First-principles data

compound  space group  functional  remark  ΔE_mix vs. Pnna TeO3 and Pnna SeO3 [meV per atom]
O12Se3Te  P2, No. 3  LDA  doubtful: it includes the strain energy of another functional's geometry  8.232